Simulation summary

We ran PET-MAD-S 1.6+D3(BJ) (machine-learned potential) on a (11$\bar{2}$0)-oriented ordered Ga$_{0.5}$Al$_{0.5}$As surface (P3m1, no. 156) (10.0 Å thick layer) and found that its surface energy is 0.85 J/m2. We ran PBE on Mo$_{3}$PtSe$_{8}$ (Pmm2, no. 25) and found that its density of states within about 0.4 eV of the Fermi level is 0.360 states/eV per atom. We ran PET-OMAD-S (machine-learned potential) on a (010)-oriented PdPtGe$_{2}$ surface (Pmc2$_{1}$, no. 26) (12.3 Å thick layer) and found that its surface energy is 1.73 J/m2. We ran HSE06@PBE on the (11-20) surface of InGaAlP3 (P3m1) (7.9 Å film) and found that its computed smallest direct gap is 2.294 eV. When arsenic-site bismuth (next to 4 Ga) in AlGa$_{2}$NAs$_{2}$ (Imm2, no. 44) (1 out of 10) is calculated with LDA (remark: doubtful: it includes the strain energy of another functional's geometry), the substitution energy is 1.64 eV. When PtCo$_{4}$Ru$_{2}$Ge$_{2}$Si$_{2}$ (P3m1, no. 156) is calculated with optB86b-vdW, the magnetic moment is 0.03 μB/atom. We ran PBEsol on Nb substituting for Zr in Sr2ZrTiO6 (I4/m) (1 in 4) (remark: doubtful) and found that its net spin moment of the cell is 0.252 μB and its largest spin moment on one atom is 0.046 μB. We ran HSE06@PBE on a (010)-oriented ordered Ga$_{0.75}$Al$_{0.25}$As surface (Cm, no. 8) (6.1 Å thick layer) and found that its ionization potential is 5.48 eV.